Simulation summary

Formula, System, Functional, Remark, Result
a-SiO2 capped with 2.1 trimethylsiloxy and 2.1 OH groups per nm², "C atom (in C4H8O; bonded to 3 H and C) of reacted butanal (turned into C5H11O (with CH3 from the slab, on Si)), at a coverage of 0.69/nm²", HSE06 ΔSCF on r2SCAN+rVV10 geometries, "not checked against measurements; one small patch, and a learned potential made the glass; the surface is metastable, as it has a lower form; other products may be lower", core-level C 1s binding-energy shift (relative to C bonded to 3 H and C in gaseous butanal) -1.28 eV
monoclinic ZrO2(-111) hydroxylated to 4.5 bridged OH groups/nm², "C atom (bonded to O and Ru; one of 3 alike) of intact adsorbed tricarbonyl(1,3-cyclohexadiene)ruthenium, at a coverage of 0.75/nm²", r2SCAN ΔSCF on r2SCAN+rVV10 geometries, not checked against measurements, core-level C 1s binding-energy shift (relative to C bonded to O and Ru in gaseous Ru(chd)(CO)3) -0.56 eV; initial-state part of the C 1s shift (relative to C bonded to O and Ru in gaseous Ru(chd)(CO)3) 0.58 eV; final-state (screening) part of the C 1s shift (relative to C bonded to O and Ru in gaseous Ru(chd)(CO)3) -1.14 eV